Computed values

r²SCAN+U gives Ni₂K₂TeO₆ (space group C2/m) a largest spin moment within a sphere of 1.70 μB. HSE gives Tl₂Te₃O₇ (space group P1̄) a theoretical band gap of 3.66 eV. r²SCAN+rVV10 predicts that ScCmCl6 (space group C2) has an electron mass within layers of 16 m_e, an electron density of states mass of 11 m_e, an effective density of conduction states at 300 K of 9.7e+20 per cm³, a distance to the next conduction band of its spin of 0.00 eV, a distance to the conduction bottom of the other spin of 0.07 eV and a hole mass of 2.6 m_e. r²SCAN+rVV10 predicts that K2AcSbTe4 (space group P2/m) has a nearest neighbours (Sb–Te) of 3.13 Å, a nearest neighbours (Ac–Te) of 3.30 Å and a nearest neighbours (K–Te) of 3.45 Å. r²SCAN gives AuSr₂N (space group R3m) a mean Bader basin volume (Sr) of 19.2 Å³, a mean Bader basin volume (Au) of 36.9 Å³ and a mean Bader basin volume (N) of 21.4 Å³. r²SCAN predicts that KCaP3O9 (space group Pnma) has an electrons per atom (filled shells, K 3p) of 6.0, a band centre from the valence band top (filled shells, K 3p) of -10.91 eV, an electrons per atom (filled shells, P 3p) of 1.1, a band centre from the valence band top (filled shells, P 3p) of -5.15 eV, an electrons per atom (filled shells, O 2p) of 5.0 and a band centre from the valence band top (filled shells, O 2p) of -2.44 eV. r²SCAN gives Y₂GeO₇C (space group P1̄) an electron density of states mass of 0.66 m_e, an effective density of conduction states at 300 K of 1.3e+19 per cm³, a distance to the next conduction band of 0.47 eV, a hole mass of 9.0 m_e, a hole density of states mass of 11 m_e and an effective density of valence states at 300 K of 9.6e+20 per cm³. HSE gives C8H4Cl12CuN6 (space group P-1) a theoretical least direct gap of 3.95 eV. r²SCAN predicts that SmO(OH) (space group P21/m) has a formation energy of -2.80 eV/atom. r²SCAN gives Mg3AgGa4 (space group Immm) a mean Bader charge (Mg) of 1.52 e, a mean Bader charge (Ag) of -0.58 e and a mean Bader charge (Ga) of -0.99 e. r²SCAN + SOC gives C₂₂H₂₄La₂O₁₆ (space group P1̄) a r2SCAN gap with the coupling of 3.81 eV. r²SCAN+U gives FeRb₂F₄ (space group I4/mmm) a formation energy of -2.83 eV/atom. r²SCAN gives ZnRh₆Sc₅ (space group Immm) a reflectance (450 nm) of 34 %, a reflectance (550 nm) of 45 %, a reflectance (633 nm) of 57 % and a reflectance (650 nm) of 59 %. r²SCAN predicts that Ru₇Hf₄Ge₆ (space group Im3̄m) (remark: metallic, and in good metals electrons carry most of the heat) has a bulk over shear modulus of 1.75, a longitudinal sound speed of 5.65 km/s, a transverse sound speed of 3.21 km/s, a mean sound speed of 3.57 km/s, a Debye temperature of 425 K and a minimum lattice thermal conductivity of 1.1 W/(m K). r²SCAN predicts that SrPd5Sn3 (space group Cmcm) has a field gradient Vzz (Sr) of 0.10 ×10²¹ V/m², a field gradient's asymmetry (Sr) of 0.71, a quadrupole coupling size (Sr) of 0.755 MHz and a highest NQR line (Sr) of 0.120 MHz. r²SCAN predicts that Sn₉La₂Sr (space group P4/mmm) has a states at Fermi level with spin-orbit coupling of 0.57 per eV per atom. r²SCAN gives Sr2AuIn (space group P4/mmm) a plasma frequency of 4.59 eV, a rms Fermi velocity of 6.07 ×10⁵ m/s, a resistivity times mean free path of 16.4 ×10⁻¹⁶ Ω m², a lowest plasma frequency of 3.93 eV, a highest plasma frequency of 4.88 eV and a resistivity times mean free path along best axis of 15.3 ×10⁻¹⁶ Ω m². GW (G₀W₀@r²SCAN) gives Ca2BN2H (space group Pnma) a theoretical band gap of 5.27 eV. r²SCAN predicts that Sr₅Ba₂B₄S₁₃ (space group C2/c) has a bulk modulus of 38 GPa. r²SCAN+U predicts that UKGeO₅ (space group C2/c) has a field gradient Vzz (K) of 2.99 ×10²¹ V/m², a field gradient's asymmetry (K) of 0.73, a quadrupole coupling size (K) of 4.35 MHz, a highest NQR line (K) of 2.36 MHz, a field gradient Vzz (Ge) of -1.54 ×10²¹ V/m² and a field gradient's asymmetry (Ge) of 0.42. r²SCAN predicts that NiPd5Zn6 (space group Cmmm) has an electrons per atom (filled shells, Ni 3d) of 9.1, a band centre from the Fermi level (filled shells, Ni 3d) of -1.60 eV, an electrons per atom (filled shells, Pd 4d) of 9.6, a band centre from the Fermi level (filled shells, Pd 4d) of -3.42 eV, an electrons per atom (filled shells, Zn 3d) of 10 and a band centre from the Fermi level (filled shells, Zn 3d) of -7.51 eV. r²SCAN gives NiAs-type BeTe (space group P63/mmc) a wavelength (dip in reflectance) of 420 nm and a reflectance (dip in reflectance) of 41 %. r²SCAN predicts that Pt₂YbB (space group P6₂22) has a formation energy of -0.99 eV/atom. r²SCAN gives PdNiLa₂As₂ (space group P6̄m2) an interband ε2 (0.5 eV) of 1.9, an interband ε2 (0.75 eV) of 2.3, an interband ε2 (1 eV) of 8.3, an interband ε2 (1.25 eV) of 26, an interband ε2 (1.5 eV) of 19 and an interband ε2 (2 eV) of 18.